* IrN2 (Pnnm): HSE computed band gap 0.00 eV
* Hf<sub>3</sub>ZrTi<sub>2</sub>Au<sub>3</sub>Cu<sub>3</sub> (Cmm2), under uniaxial strain of +2.4% in the [001] direction, other dimensions fixed: GGA-PBEsol lowest Γ-point phonon frequency excluding acoustic modes (imaginary reported as negative) 52.90 1/cm